Ga2Sc2Mg(100) (space group P4/mbm), film thickness 14.5 Å | revPBE (remark: doubtful: it includes the strain energy of another functional's geometry) | surface energy per unit area: 1.30 J m⁻²
VTaO5(010) (space group P21/m), film thickness 9.3 Å | r²SCAN | surface energy per unit area: 0.79 J m⁻²
CsCl-type AlRu(110), film thickness 4.2 Å | PET-OMat-S (machine-learned potential) | surface energy per unit area: 2.23 J m⁻²
orthorhombic CdP2(010), film thickness 5.5 Å | PET-MAD-S 1.6 (machine-learned potential) | surface energy per unit area: 0.79 J m⁻²